rutile IrO2(110)/cubic Mg3NF3(100) by r2SCAN+rVV10 with HSE06 band edges (remark: this method failed a lab check: a barrier's change between two metals on one substrate) => n-SBH 4.09 eV, p-SBH 1.39 eV
PtTe2 on MoS2 by r2SCAN+rVV10 with HSE06 band edges => CBO (top layer relative to the bottom layer) 0.175 eV
Fm-3m TaC(100) on Pm-3m Ca3BiN(100) by r2SCAN+rVV10 with HSE06 band edges (remark: this method failed a lab check: a barrier's change between two metals on one substrate) => n-SBH 0.629 eV
tetragonal ZrO2(001)/cubic BaO(100) heterointerface by r2SCAN+rVV10 with HSE06 band edges => VBO (film relative to the substrate) -4.27 eV, CBO (film relative to the substrate) -1.80 eV
ZnTiO3(10−14) (ilmenite structure) covered by Pb(001) by r2SCAN+rVV10 => vertical distance across the interface 2.07 Å
Fm-3m Cu(110) on C2/c YNbO4(010) by r2SCAN+rVV10 with HSE06 band edges (remark: this method failed a lab check: a barrier's change between two metals on one substrate) => n-SBH 0.438 eV, p-SBH 4.75 eV
La2Pd4Ge3As (P4mm) by r2SCAN => V/N 19.5 Å³/atom
InAlP2(001) covered by TaN by r2SCAN with HSE06 band edges (remark: this method failed a lab check: a barrier's change between two contacts on one III–V crystal; this method failed a lab check: a barrier's change between two nitrides or other such compounds on Si or Ge) => n-SBH 1.46 eV, p-SBH 0.775 eV
La6CoPb2 intermetallic (Fm-3m) by r2SCAN => V/N 31.6 Å³/atom
hexagonal WS2(0001)/rhombohedral CuAlO2(11-20) heterointerface by r2SCAN+rVV10 with HSE06 band edges => VBO (film relative to the substrate) 0.00939 eV, CBO (film relative to the substrate) -1.98 eV
amorphous Al0.8Ca0.2O1.4/GaN interface by r2SCAN with hybrid band edges (remark: a learned potential made the glass; this method failed a lab check: barrier for electrons) => CBO (barrier for electrons) 2.54 eV
cubic Rb2PtCl6(110) grown on rock-salt TmN(100) by r2SCAN+rVV10 => ideal work of separation 0.447 J/m^2, closest atomic contact across the interface 2.95 Å, interfacial dipole energy 1.59 eV
P-3m1 Zr5Te6(10-11) on Fm-3m GeTe(100) by r2SCAN+rVV10 with HSE06 band edges (remark: this method failed a lab check: a barrier's change between two metals on one substrate) => n-SBH 0.190 eV, p-SBH 0.0911 eV
monolayer MoSSe (Se side down) on NbS2 by r2SCAN+rVV10 => unrelaxed separation energy per unit area 0.342 J/m^2, out-of-plane spacing between the 2D layer and the electrode 3.29 Å, WF of the contact 6.29 eV, shift of the vacuum level caused by the 2D overlayer -0.136 eV
tetragonal CdGeAs2(101) grown on tetragonal MgF2(110) by r2SCAN+rVV10 => ideal work of separation 0.375 J/m^2, closest atomic contact across the interface 2.40 Å, interfacial dipole energy 0.0182 eV
rhombohedral RbLaO2(10-14) grown on cubic Si(110), fit 2 by r2SCAN+rVV10 => ideal work of separation 0.850 J/m^2, closest atomic contact across the interface 1.63 Å, interfacial dipole energy -2.52 eV
anti-Ruddlesden–Popper Ca4Bi2O(001)/cubic Si(100) heterointerface, fit 2 by r2SCAN+rVV10 with HSE06 band edges => VBO (film relative to the substrate) 0.192 eV, CBO (film relative to the substrate) -0.000483 eV
P4/nmm BiOCl(001) on P4/nmm TmOI(001) by r2SCAN+rVV10 => ideal work of separation 0.318 J/m^2, closest atomic contact across the interface 3.93 Å, interfacial dipole energy 0.177 eV
interface of LaAlO3 with Bi0.5La0.5AlO3, strained to Sr0.5Pb0.5GeO3 (001) by a dielectric-dependent hybrid + spin-orbit coupling => VBO (first layer relative to the second layer) -0.392 eV, calculated bandgap of the first layer 5.58 eV, calculated bandgap of the second layer 4.26 eV
cubic YPd3(111) grown on hexagonal WS2(0001) by r2SCAN+rVV10 => closest atomic contact across the interface 2.55 Å, interfacial dipole energy -0.516 eV
zircon-type ZrSiO4(100)/orthorhombic KAs(010) heterointerface by r2SCAN+rVV10 with HSE06 band edges => VBO (film relative to the substrate) -5.77 eV, CBO (film relative to the substrate) -0.626 eV
monoclinic HfTe3(001) grown on tetragonal Ba2SnO4(001) by r2SCAN+rVV10 => closest atomic contact across the interface 3.65 Å, interfacial dipole energy 1.01 eV
ZrS2 monolayer contacted by Ca2N by r2SCAN+rVV10 (remark: the sheet didn't stay whole) => unrelaxed separation energy per unit area 2.34 J/m^2, out-of-plane spacing between the 2D layer and the electrode 2.28 Å, WF of the contact 3.59 eV, shift of the vacuum level caused by the 2D overlayer 1.58 eV
K(110) on Ta2C(01−12) (anti-CdI2 structure) by r2SCAN+rVV10 => ideal work of separation 0.950 J/m^2, work of adhesion (lesser of the work of separation and twice the metal surface energy) 0.265 J/m^2, θ_c 0 degrees, vertical distance across the interface 2.60 Å
hexagonal Tb(0001) grown on bcc W(100), fit 3 by r2SCAN+rVV10 => ideal work of separation 3.88 J/m^2, closest atomic contact across the interface 2.88 Å, work function of the film minus that of the substrate -1.14 eV
orthorhombic La2TiO5(001)/orthorhombic BaSiN2(010) heterointerface by r2SCAN+rVV10 with HSE06 band edges => VBO (film relative to the substrate) -2.99 eV, CBO (film relative to the substrate) -2.03 eV
orthorhombic Sc2S3(001) grown on cubic SiC2N4(110) by r2SCAN+rVV10 => ideal work of separation 0.775 J/m^2, closest atomic contact across the interface 2.05 Å, interfacial dipole energy -0.822 eV
rhombohedral YOF(0001) grown on palmierite-type Ba3V2O8(0001) by r2SCAN+rVV10 => ideal work of separation 0.276 J/m^2, closest atomic contact across the interface 2.83 Å, interfacial dipole energy 0.376 eV
Zr2Ni2Si3 (zirconium nickel silicide) (Cmcm) by r2SCAN => shear elastic modulus 101 GPa, Young modulus 254 GPa
SiO2(110) [I-42d]/monoclinic BiVO4(010) heterointerface by r2SCAN+rVV10 with HSE06 band edges => VBO (film relative to the substrate) -1.72 eV, CBO (film relative to the substrate) 2.97 eV
Fm-3m NaF(100) on Pm-3m CsHgF3(100) by r2SCAN+rVV10 with HSE06 band edges => VBO (film relative to the substrate) -1.87 eV, CBO (film relative to the substrate) 4.64 eV
orthorhombic Sn2S3(101)/cubic LaAlO3(110) heterointerface by r2SCAN+rVV10 with HSE06 band edges => VBO (film relative to the substrate) 2.63 eV, CBO (film relative to the substrate) -1.02 eV